First-principles data

Formula, Symmetry, Case, Functional, Remark, ²⁹Si Fermi contact term [MHz], b(²⁹Si) (A∥ = a + 2b) [MHz]
Si-I, -, "gallium–indium defect pair (Ga_Si–In_Si), charge -1, spin 1/2, about C3v symmetry, nucleus: Si with 4 Si at 2.34 to 2.36 Å, 6.19 Å from the atom with the most spin, mean of 3 alike", PBEsol on HSE06 geometries, the isotropic part lacks core polarization, -12.1, -3.16
β-Si3N4, -, "germanium replacing silicon (Ge_Si), charge -1, spin 1/2, about Cs symmetry, nucleus: Si with 4 N at 1.70 to 1.75 Å, 3.15 Å from the atom with the most spin", r2SCAN on HSE06 geometries, this charge is never the stable one; the isotropic part lacks core polarization, -23.2, -1.18
4H-SiC, "P63mc, hexagonal", "titanium–vacancy defect pair (Ti_Si–Va_C), 4H polytype, charge -1, spin 1/2, on the hexagonal site of C and the quasi-cubic site of Si, about Cs symmetry, nucleus: Si with 4 C at 1.88 to 1.89 Å, 5.18 Å from the atom with the most spin, mean of 2 alike", PBEsol on HSE06 geometries, the isotropic part lacks core polarization, -30.3, -3.13
low quartz (SiO2), -, "carbon–carbon defect pair (C_O–C_Si), charge +1, spin 1/2, about C1 symmetry, nucleus: Si with 4 O at 1.59 to 1.70 Å, 4.01 Å from the atom with the most spin", PBEsol on HSE06 geometries, the isotropic part lacks core polarization, -6.16, -0.86